Calculated properties

Si-substituted ZrO$_{2}$ with the tetragonal P42/nmc structure and an Si cation fraction of 6.25% (epitaxially strained to the (001) plane of the polar phase at -3% biaxial strain, in its own lowest-energy orientation, single Zr$_{30}$Si$_{2}$O$_{64}$ SQS) was studied in r²SCAN+rVV10 (remark: the tetragonal cell is distorted, and is tetragonal only on average), where its effective coordination number of Si equals 4.0, its mean bond length of Si equals 1.660 Å, its effective coordination number of Zr equals 6.4, its mean bond length of Zr equals 2.126 Å, its effective coordination number of O equals 3.0 and its mean bond length of O equals 2.068 Å. non-polar orthorhombic (Pbcn) HfO2 with Si on 6.25% of the cation sites (clamped to the polar phase's (001) plane at -2% biaxial strain, in its own lowest orientation, one quasi-random Hf30Si2O64 cell) was studied in r²SCAN+rVV10, where its effective coordination number of Si equals 5.8, its mean bond length of Si equals 1.829 Å, its effective coordination number of Hf equals 5.8, its mean bond length of Hf equals 2.082 Å, its effective coordination number of O equals 2.8 and its mean bond length of O equals 2.053 Å.